DFT results

Crystal, System, Theory, Remark, Valence band maximum below the vacuum level [eV]
WMo2S6, "sheet, +3% biaxial strain in its plane", DFT (r2SCAN), -, 5.9
cobalt(II) iodide, two-dimensional crystal, MS2, -, 5.8
magnesium iodide, two-dimensional crystal, hybrid DFT (HSE06), -, 7.1
Sb2SeS2, "two-dimensional crystal, biaxially strained in plane by +1.5%", HSE06@PBE, -, 5.6
bismuth oxybromide, "two-dimensional crystal, cell parameters taken from BiOCl", DFT (PBEsol), -, 7.1
ScGeBiTe4, two-dimensional crystal, DFT (r2SCAN), doubtful, 6.0
AgP2BiSe6, two-dimensional crystal, AM05, -, 5.4
TiS2, sheet, DFT (r2SCAN), -, 6.1
antimony telluride, two-dimensional crystal, HSE06@PBE, -, 5.1
tin disulfide, "two-dimensional crystal, biaxially strained in plane by +2%", PBEsol+D3(BJ), -, 6.9
cadmium chloride, two-dimensional crystal, r2SCAN+D3(BJ), -, 8.3
In3GaTe4, two-dimensional crystal, HSE06@PBE, -, 5.7
indium(III) iodide, two-dimensional crystal, DFT (PBEsol), -, 6.3
As2Se3, "sheet, +2.4% biaxial strain in its plane", DFT (PBEsol), -, 5.3
WMoS3Te, "two-dimensional crystal, biaxially strained in plane by +1.6%", WC, doubtful, 5.8
GaB3N2P2, "two-dimensional crystal, uniaxial strain ε_yy = +1%, y in-plane and ⊥ shortest lattice vector", DFT (r2SCAN), doubtful, 5.3